Calculated properties

Q: What does r²SCAN give for ZnS2O6F2 in R-3?
A: The net magnetization is 0.0 μB/atom.

Q: What does r²SCAN+U give for CoSn(PO$_{4}$)$_{2}$ in P2$_{1}$/m, #11?
A: The maximum magnetic moment on an individual atom is 2.60 Bohr magnetons, the magnetization is 0.00 T and the magnetic energy difference ΔE = E$_{other}$ − E$_{FM}$ (lowest-energy other order) is -3 meV per magnetic atom.